Simulation summary

At the r2SCAN meta-GGA level, NbVN (P31m) shows a lattice constant a of 5.102 Å, a unit-cell edge length c of 4.764 Å, a theoretical density of 7.323 g/cm³ and a mean nearest-neighbour (NN) spacing of 2.052 Å.
At the DFT (PBEsol) level, TiGaAs (P4/nmm) shows an electrical resistivity at 300 K of 36 μΩ cm.
As measured, unstrained MnTe (NiAs type, P63/mmc) has an ordered moment of 5 μB (for Mn). According to DFT-LDA, MnTe (manganese telluride) (Cmc2₁) (+2.4% uniaxial strain along [100]) has a maximum local spin moment of 4.482 Bohr magnetons.
At the HSE06 hybrid DFT level, SrSc2O4 (Cmcm) shows a calculated lowest direct band-gap energy E_dir of 4.573 eV.
According to DFT (PBEsol), WNi3Cd2 (P4/mmm) has a lowest zone-center optical phonon frequency (negative if imaginary) of 74.07 cm-1.
According to r2SCAN meta-GGA, In₂Ga₃As₄Sb (R3m) (on the lattice of In2Ga3P4Sb) (remark: doubtful: the gap is so narrow that the bands may be crossed or inverted) has a calculated lowest direct band-gap energy E_dir of 0.106 eV.
According to Stillinger-Weber (force field), Hg₂Zn₃S₃Te₂ (Cm) has a Debye temperature from elastic wave velocities of 229.7 K.
At the SCAN+rVV10 level, Sc2Si2Se7 (C2/m) shows an E_form of -0.9 eV atom⁻¹.